First-principles data

O on C's site with added H near the interface of nitrided SiO2 on the polar faces of 4H-SiC, 0.9 Å deep on the 4H-SiC side of interface 1, nitrided SiO2/Si-face 4H-SiC(0001) by hybrid DFT (HSE06) (remark: one site in one model; a metastable level; this method missed its lab check) -> position of the +3/+2 charge transition level relative to the valence-band maximum of 4H-SiC 0.91 eV, position of the +2/+1 charge transition level relative to the valence-band maximum of 4H-SiC 0.52 eV, position of the +1/0 charge transition level relative to the valence-band maximum of 4H-SiC 2.77 eV, position of the 0/-1 charge transition level relative to the valence-band maximum of 4H-SiC 2.75 eV